Simulation summary

Crystal	Symmetry	Case	Theory	Substitution energy E_sub [eV]
BaCu6As2	P4/mmm, No. 123	P-on-As substitution, site fraction 1/8	PBEsol	-0.3